Task: estimate the an optimally tuned hybrid with spin-orbit coupling result for AgAc3SiSe7 (P63).
Answer: calculated bandgap 2.97 eV

Q: What does DFT-HSE06 give for BeCdTe2 (Pmc21)?
A: The calculated bandgap is 2.31 eV.

Q: What does DFT-HSE06 give for Bi4LaCs5Te10 (Cmcm)?
A: The calculated bandgap is 2.05 eV.

Task: estimate the an optimally tuned hybrid with spin-orbit coupling result for Mg7Ge9O24 (P2).
Answer: calculated bandgap 4.11 eV

Task: estimate the DFT-r2SCAN result for NiLaCaN (Cmcm).
Answer: calculated bandgap 0.00 eV

Q: What does DFT-HSE06 give for Zn2Mg7As2Te6 (P-3m1)?
A: The calculated bandgap is 1.29 eV.

Task: estimate the DFT-r2SCAN result for CsMn3WSi8O24 (P2).
Answer: calculated bandgap 0.90 eV

Task: estimate the DFT-HSE06 result for Ga6ScY16GdO36 (Cm).
Answer: calculated bandgap 5.43 eV

Q: What does r²SCANh give for Ga8CuAg15B8O32 (I-4)?
A: The calculated bandgap is 0.60 eV.

Task: estimate the r²SCAN+rVV10 result for AlHI2 (P21).
Answer: calculated bandgap 3.18 eV

Task: estimate the GW (G0W0@r²SCAN) result for LiGeSi3As4 (Pbam) (start: r²SCAN).
Answer: calculated bandgap 1.49 eV

Q: What does DD-r²SCANH with spin-orbit coupling give for Ag3TaS4 (P-43m)?
A: The calculated bandgap is 3.46 eV.